Calculations on B_{i} diffusion in Ti [P6_3/mmc] (in the fastest direction, within the (001) plane, under 1 bar each of B2H6 and H2, as if the solution stayed dilute and no compound formed) with PBEsol + harmonic transition-state theory on rescaled r²SCAN geometries and vibrations (remark: the same calculation in r2SCAN missed its lab check on diffusivities; beyond the dilute limit, so only a formal value) yield a log10 P (permeability in atoms/m/s, T = 100 °C) of 18.4, a log10 P (permeability in atoms/m/s, T = 400 °C) of 22.7 and a log10 P (permeability in atoms/m/s, T = 800 °C) of 24.9.
With r²SCAN+rVV10 + harmonic transition-state theory on rescaled r²SCAN geometries and vibrations, we obtain for O_{i} diffusion in Mo [Im-3m] (under 1 bar each of H2O and H2, as if the solution stayed dilute and no compound formed) (remark: the same calculation in r2SCAN missed its lab check on diffusivities; in at least one functional the barrier is too small to resolve; rough, as the barrier is comparable to kT) a log10 P (permeability in atoms/m/s, T = 100 °C) of -7.5, a log10 P (permeability in atoms/m/s, T = 400 °C) of 4.8 and a log10 P (permeability in atoms/m/s, T = 800 °C) of 10.7.
With PBEsol + harmonic transition-state theory on rescaled r²SCAN geometries and vibrations, we obtain for H migration by the interstitial mechanism in Ni3Al [Pm-3m] (no tunneling, under 1 bar of H2, as if the solution stayed dilute and no compound formed) (remark: not checked against measurements; run without spin, though r2SCAN would give the crystal moments; beyond the dilute limit, so only a formal value) a log10 P (permeability in atoms/m/s, T = 100 °C) of 12.3, a log10 P (permeability in atoms/m/s, T = 400 °C) of 15.6 and a log10 P (permeability in atoms/m/s, T = 800 °C) of 17.2.
Calculations on H_{i} diffusion in Ti2AlC [P6_3/mmc] (no tunneling, in the fastest direction, within the (001) plane, under 1 bar of H2, as if the solution stayed dilute and no compound formed) with RPBE + harmonic transition-state theory on rescaled r²SCAN geometries and vibrations (remark: not checked against measurements) yield a log10 P (permeability in atoms/m/s, T = 100 °C) of 15.3, a log10 P (permeability in atoms/m/s, T = 400 °C) of 16.9 and a log10 P (permeability in atoms/m/s, T = 800 °C) of 17.7.
Calculations on He_{i} diffusion in TiN [Fm-3m] (under 1 bar of He, as if the solution stayed dilute and no compound formed) with PBEsol + harmonic transition-state theory on rescaled r²SCAN geometries and vibrations (remark: not checked against measurements) yield a log10 P (permeability in atoms/m/s, T = 100 °C) of -63.2, a log10 P (permeability in atoms/m/s, T = 400 °C) of -27.8 and a log10 P (permeability in atoms/m/s, T = 800 °C) of -11.4.
Calculations on O_{i} diffusion in CoAl [Pm-3m] (under 1 bar each of H2O and H2, as if the solution stayed dilute and no compound formed) with r²SCAN+rVV10 + harmonic transition-state theory on rescaled r²SCAN geometries and vibrations (remark: not checked against measurements; run without spin, though r2SCAN would give the crystal moments; the barrier differs much at the rougher settings that chose the path) yield a log10 P (permeability in atoms/m/s, T = 100 °C) of -17.9, a log10 P (permeability in atoms/m/s, T = 400 °C) of -0.9 and a log10 P (permeability in atoms/m/s, T = 800 °C) of 7.1.
With r²SCAN + harmonic transition-state theory, we obtain for F migration by the interstitial mechanism in RuAl [Pm-3m] (under 1 bar each of HF and H2, as if the solution stayed dilute and no compound formed) (remark: not checked against measurements; rough, as the barrier is comparable to kT) a log10 P (permeability in atoms/m/s, T = 100 °C) of -32.8, a log10 P (permeability in atoms/m/s, T = 400 °C) of -10.3 and a log10 P (permeability in atoms/m/s, T = 800 °C) of 0.2.
Calculations on Cl migration by the interstitial mechanism in Ta [Im-3m] (under 1 bar of Cl2, as if the solution stayed dilute and no compound formed) with r²SCAN + harmonic transition-state theory (remark: not checked against measurements) yield a log10 P (permeability in atoms/m/s, T = 100 °C) of -17.5, a log10 P (permeability in atoms/m/s, T = 400 °C) of -1.9 and a log10 P (permeability in atoms/m/s, T = 800 °C) of 5.3.